Computed values

orthorhombic Mg₁₄CoVO₁₆ (#47) / r²SCAN+U / u_rms(Mg) along a at 298 K 0.064 Å / rms displacement of Mg along the b axis at 298 K 0.063 Å / root-mean-square displacement of magnesium along the c axis at 298 K 0.064 Å / u_rms(Co) along a at 298 K 0.059 Å / rms displacement of Co along the b axis at 298 K 0.061 Å / root-mean-square displacement of cobalt along the c axis at 298 K 0.059 Å
orthorhombic SrGd₂O₄ (#62) / r²SCAN / u_rms(O) along a at 298 K 0.094 Å / rms displacement of O along the b axis at 298 K 0.080 Å / root-mean-square displacement of oxygen along the c axis at 298 K 0.086 Å
rhombohedral Lu₃ScO₆ (#148) / r²SCAN / root-mean-square displacement of lutetium along the c axis at 298 K 0.063 Å / rms thermal displacement of Lu atoms normal to the c axis at 298 K 0.059 Å / root-mean-square displacement of scandium along the c axis at 298 K 0.065 Å / rms thermal displacement of Sc atoms normal to the c axis at 298 K 0.062 Å / root-mean-square displacement of oxygen along the c axis at 298 K 0.077 Å / rms thermal displacement of O atoms normal to the c axis at 298 K 0.071 Å
tetragonal pentamolybdenum trisilicide / r²SCAN / root-mean-square displacement of molybdenum along the c axis at 298 K 0.056 Å / rms thermal displacement of Mo atoms normal to the c axis at 298 K 0.055 Å / root-mean-square displacement of silicon along the c axis at 298 K 0.072 Å / rms thermal displacement of Si atoms normal to the c axis at 298 K 0.059 Å